Simulation summary

Compound	Symmetry	Functional	Computed least direct gap [eV]
RbNaIrO4	C2/c	r2SCAN+rVV10	0.91